DFT results

When orthorhombic W2Ru5Ni (space group Amm2, no. 38) is calculated with r2SCAN, the bulk modulus B_0 is 324 GPa.

When orthorhombic ScBi2Sb (space group Cmc21, no. 36) is calculated with HSE06, the bulk modulus B_0 is 54 GPa.

When rhombohedral YIn5AlN7 (space group R3m, no. 160) is calculated with OFR2, the calculated lowest direct bandgap is 0.730 eV.

When monoclinic calcium metatantalate (space group C2/m, no. 12) is calculated with HSE06+BSE, the binding energy E_b of the lowest-energy direct exciton is 1.061 eV, the lowest bright exciton energy is 5.193 eV and the n(589 nm) with excitonic effects is 2.042.

We ran PBEsol+SOC on trigonal Cr4Zn2CP (space group P-3m1, no. 164) (remark: doubtful) and found that its largest local spin magnetic moment μ_spin is 0.038 μB.

We ran SevenNet-l3i5 (machine-learned potential) on triclinic MgCdZnSe2S (space group P1, no. 1) (ordering with P1 symmetry, 56% of pairs unlike) and found that its bulk modulus B_0 is 50 GPa.

We ran PBEsol+SOC on perovskite potassium trifluoromagnesate (space group Pm-3m, no. 221) and found that its calculated energy gap is 7.08 eV.

We ran MGGAC on trigonal BaAg2C2O6 (space group P-3, no. 147) (with the lattice vectors of PbAg2C2O6) and found that its effective mass of electrons is 0.70 m_e.

We ran PET-OMat-S (machine-learned potential) on tetragonal Fe3B2 (space group P4/mbm, no. 127) and found that its Voigt–Reuss–Hill shear modulus is 115.2 GPa, its Hill-averaged Young's modulus is 294.1 GPa, its C11 is 356.2 GPa, its C12 is 141.4 GPa, its C13 is 175.6 GPa and its C33 is 285.1 GPa.

When Zn3SeTe2 (space group C222) (-0.75% biaxial strain in the (001) plane) is calculated with HLE17 (remark: doubtful), the m_h* (harmonic average over directions) is 0.472 m_e.

We ran PBEsol on tetragonal Rb2MgMnF6 (space group P4/mmm, no. 123) (+0.5% equibiaxial strain in (001)) (remark: not the ground state) and found that its net magnetic moment μ is 0.50 μB per atom.

When NbV4Rh (space group F-43m) (-1.5% uniaxial strain along [001]) is calculated with HSE06, the density of states N(E) averaged over approximately E_F ± 0.2 eV is 0.799 states/eV per atom, the strain energy E_s is 1.713 meV atom⁻¹ and the uniaxial stress (tension positive) is -2.567 GPa.

When monoclinic Sr2MgO2I2 (space group C2/m, no. 12) (+1% equibiaxial strain in (001)) is calculated with PBEsol, the strain energy E_s is 1.308 meV atom⁻¹ and the average in-plane stress (tensile positive) is 0.880 GPa.

We ran r²SCAN+rVV10 on monoclinic W2MoS4Te2 (space group Cm, no. 8) and found that its calculated lowest direct bandgap is 1.402 eV.

We ran PBEsol on orthorhombic Co3Pd (space group Pmmn, no. 59) and found that its bulk modulus B_0 is 227 GPa.

We ran HSE06 on La5As4P (space group R-3m) (remark: doubtful: it includes the strain energy of another functional's geometry) and found that its enthalpy of formation is -1.83 eV atom⁻¹.

We ran r2SCAN on Mn6NiBi2 (space group P-62m) (-2% biaxial strain in the (10-10) plane) and found that its density of states N(E) averaged over approximately E_F ± 0.2 eV is 0.266 states/eV per atom, its largest local spin magnetic moment μ_spin is 4.128 μB, its strain energy E_s is 3.858 meV atom⁻¹ and its average in-plane stress (tensile positive) is -1.588 GPa.

When tetragonal Hf2TaRu (space group P4/mmm, no. 123) is calculated with r2SCAN, the a-axis lattice constant is 3.220 Å, the unit-cell parameter c is 7.092 Å, the ρ is 14.43 g/cc and the average distance from each atom to its closest neighbor is 2.838 Å.

We ran MACE-MPA-0 (machine-learned potential) on Ag2CdGeTe3Se (space group Cm) (remark: without LO-TO splitting) and found that its maximum zone-center phonon frequency (no LO-TO splitting) is 201 cm-1.

When rhombohedral CoCu (space group R-3m, no. 166) (2 GPa) is calculated with MACE-MPA-0 (machine-learned potential), the H − H(P3m1) is 73.91 meV atom⁻¹.

We ran MACE-MPA-0 (machine-learned potential) on trigonal Ba3Ta2CrO9 (space group P-3m1, no. 164) (uniaxial [0001] strain of +2%) and found that its strain energy E_s is 2.435 meV atom⁻¹ and its uniaxial stress (tension positive) is 2.785 GPa.

When tetragonal LiIn3As2S2 (space group P-4m2, no. 115) is calculated with HSE06, the calculated energy gap is 1.26 eV.

When rhombohedral Ga4C3 (space group R-3m, no. 166) is calculated with SOGGA, the calculated lowest direct bandgap is 1.253 eV.

We ran SevenNet-l3i5 (machine-learned potential) on trigonal Mn2Pd5Co (space group P3m1, no. 156) and found that its lowest optical-branch frequency at the BZ center (negative for an imaginary mode) is 28.85 cm-1.